First-principles data

## Ge7S3SeTe3 (space group R3m)
r2SCAN results
theoretical density: 5.221 g/cm^3
nearest-neighbor distance averaged over all atoms: 2.665 Å
a-axis lattice constant: 3.979 Å
lattice constant c: 74.21 Å
average distance from the Ge site to its 6 nearest neighbors: 2.921 Å

## tetragonal Ti8AsP3Sb4 (space group #139)
r2SCAN results
theoretical density: 5.655 g/cm^3
nearest-neighbor distance averaged over all atoms: 2.575 Å
a-axis lattice constant: 7.536 Å
lattice constant c: 10.73 Å
average distance from the Ti site to its 6 nearest neighbors: 2.676 Å

## orthorhombic Bi2ZnSrBa (space group #36)
r2SCAN results
theoretical density: 6.569 g/cm^3
nearest-neighbor distance averaged over all atoms: 3.104 Å
a-axis lattice constant: 4.852 Å
b-axis length: 18.54 Å
lattice constant c: 7.960 Å
average distance from the Sr site to its 7 nearest neighbors: 3.366 Å

## hexagonal lutetium monotelluride (LuTe) (space group #187)
r2SCAN results
theoretical density: 9.090 g/cm^3
nearest-neighbor distance averaged over all atoms: 3.049 Å
a-axis lattice constant: 4.011 Å
lattice constant c: 3.968 Å
average distance from the Lu site to its 6 nearest neighbors: 3.049 Å